Q: What does a mean-field microkinetic model on RPBE//rev-vdW-DF2 (worse than guessing on published processes) give for thermal ALD of MoSi2 on Si-terminated tetragonal MoSi2(112) using MoF6, SiCl4 and H2 in sequence (doses: 10 Pa for 2 s then 100 Pa for 10 s then 100 Pa for 10 s, with 5 s purges) (remark: this model missed its lab check; saturation is unsure, as dense layers rebuild the surface; no growth of MoSi2; that may be false, as this functional puts deposition too far uphill; not yet steady)?
A: The net number of Si atoms deposited per unit area per cycle at 300 °C is -0.017 atoms/nm².

Task: estimate the result of a mean-field microkinetic model on optB88-vdW//rev-vdW-DF2 (worse than guessing on published processes) for thermal ALD of ZrSi2 on Si-terminated ZrSi2(021) (axes c < a < b) from Zr(CH3)2Cp2, then SiH4 (doses: 10 Pa for 2 s then 100 Pa for 10 s, with 5 s purges) (remark: this model missed its lab check; the model has no sink for the precursor's carbon, so any that stays limits growth; no growth of ZrSi2, with solid SiC favoured; that may be false, as this functional puts deposition too far uphill).
Answer: net number of Si atoms deposited per unit area per cycle at 100 °C 0.00 atoms/nm², net number of Zr atoms deposited per unit area per cycle at 100 °C 0.00 atoms/nm², net number of Si atoms deposited per unit area per cycle at 200 °C 0.00 atoms/nm², net number of Zr atoms deposited per unit area per cycle at 200 °C 0.00 atoms/nm², net number of Si atoms deposited per unit area per cycle at 300 °C 0.00 atoms/nm² and net number of Zr atoms deposited per unit area per cycle at 300 °C 0.00 atoms/nm²

Task: estimate the result of a mean-field microkinetic model on RPBE//rev-vdW-DF2 (worse than guessing on published processes) for thermal ALD of TiSi2 on Si-terminated C49-TiSi2(021) (axes a < c < b) from Ti(N(CH3)2)3Cp, then Si3H8 (doses: 10 Pa for 2 s then 100 Pa for 10 s, with 5 s purges) (remark: this model missed its lab check; the model has no sink for the precursor's carbon, so any that stays limits growth; no growth of TiSi2; that may be false, as this functional puts deposition too far uphill).
Answer: net number of Si atoms deposited per unit area per cycle at 400 °C 0.00 atoms/nm² and net number of Ti atoms deposited per unit area per cycle at 400 °C 0.00 atoms/nm²